Computed values

SiH₃Cl(a) → SiH₂Cl(a) + H(a) on the Si-terminated (112) face of the tetragonal polymorph of MoSi₂ by harmonic transition-state theory on rev-vdW-DF2 (remark: this method missed its lab check on barriers) → base-10 logarithm of the forward reaction rate constant in s⁻¹ at 200 °C 8.6, base-10 logarithm of the forward reaction rate constant in s⁻¹ at 300 °C 9.0, base-10 logarithm of the forward reaction rate constant in s⁻¹ at 400 °C 9.4, log10(k_rev/s⁻¹) at 300 °C, per site at unit coverages 0.4, log10 of the reactive sticking probability at 300 °C -3.2
single Ag adatom on suspended single-layer 1H-MoS₂ in which one vertical S pair is replaced by O by rev-vdW-DF2 on r2SCAN+rVV10 geometries (remark: not checked against measurements) → barrier to cross the sheet from its landing position 5.96 eV
amorphous In-Ga oxide (In:Ga = 2:1), O atom (neighbours Ga at 2.02 Å (which has 5 O), In at 2.07 Å (4 O), In at 2.11 Å (5 O); 2.94 Å from the defect) at an O vacancy (charge +1; the missing O was bonded to 4 In; nearest metals In at 2.1 Å, In at 2.2 Å, In at 2.4 Å, In at 2.5 Å and Ga at 3.4 Å) by DFT (r2SCAN) (remark: a learned potential made the glass; it may ionize in a larger cell; this form is never the stable one in HSE06) → integrated s spin density within the atom's PAW sphere 0.006 electrons, p-orbital spin population in the atom's PAW sphere 0.055 electrons
uncoated, contaminant-free fcc Rh(322) with an atomically flat surface, (1×1) surface cell by PBEsol + Boltzmann transport (remark: the same calculation in r2SCAN missed its lab check) → surface diffuseness 1 − p (0 = fully specular) 0.802, resistivity size-effect coefficient per surface, Δρ × t, thick-film limit, average over current directions 4.42 μΩ cm nm, (ρ − ρ_bulk)·d per surface of a thick film, current parallel to [011̄] 3.86 μΩ cm nm, (ρ − ρ_bulk)·d per surface of a thick film, current parallel to [43̄3̄] 4.98 μΩ cm nm, 1 - p, unrelaxed (0 for a specular surface) 0.777, (ρ − ρ_bulk)·d per surface of a thick film in the fully diffuse limit 5.51 μΩ cm nm